Simulation summary

transition-state theory on PBEsol with r2SCAN+rVV10's prefactor gives Al/Al(111), single adatom at an A-type step with alternating Al and Zn edge atoms (remark: the same calculation in r2SCAN+rVV10 missed its lab check on barriers; the adatom is metastable, as it's lower once it enters or rearranges the surface; the added element's arrangement is assumed; only a scale, as the barrier is under 3 kT) a rate per path of hopping on the terrace (25 °C) of 9.3e+11 s⁻¹, a rate per path of hopping on the terrace (100 °C) of 1.2e+12 s⁻¹, a rate per path of hopping on the terrace (250 °C) of 1.5e+12 s⁻¹ and a rate per path of hopping on the terrace (400 °C) of 1.7e+12 s⁻¹.

transition-state theory on RPBE with PBEsol's prefactor gives an isolated Au adatom at the B-type step (triangular microfacet) on Pd(111) (remark: the same calculation in r2SCAN+rVV10 missed its lab check on barriers; the slab's magnetism may be an artefact; only a scale, as the barrier is under 3 kT) a rate per path of hopping on the terrace (250 °C) of 1.3e+11 s⁻¹ and a rate per path of hopping on the terrace (400 °C) of 2.1e+11 s⁻¹.

transition-state theory on PBEsol with r2SCAN+rVV10's prefactor predicts that an isolated W adatom at the A step of stepped Ag(111) (square microfacet) (remark: the same calculation in r2SCAN+rVV10 missed its lab check on barriers; the adatom is metastable, as it's lower once it enters or rearranges the surface; only a scale, as the barrier is under 3 kT) has a rate per path of hopping on the terrace (25 °C) of 1.3e+11 s⁻¹, a rate per path of hopping on the terrace (100 °C) of 2e+11 s⁻¹, a rate per path of hopping on the terrace (250 °C) of 3.3e+11 s⁻¹ and a rate per path of hopping on the terrace (400 °C) of 4.2e+11 s⁻¹.

transition-state theory on PBEsol gives a single Mg adatom at an A step (with a square microfacet) of Rh(111) (remark: the same calculation in r2SCAN+rVV10 missed its lab check on barriers) a rate per path of hopping on the terrace (25 °C) of 1.1e+11 s⁻¹.